1. hexagonal WSi$_4$As$_2$P$_4$ in P-6m2, #187: HSE06 calculated energy band gap 0.81 eV